Computed values

Within r2SCAN+SOC, FrCmSe₄ in P4/nbm is found to have a magnetic anisotropy constant of -0.16 MJ/m³ and a magnetic anisotropy energy of -0.18 meV per magnetic atom.
BaFe2Al9 in P6/mmm was studied in r2SCAN+SOC, where its magnetic anisotropy constant equals 0.036 MJ/m³ and its magnetic anisotropy energy equals 0.025 meV per magnetic atom.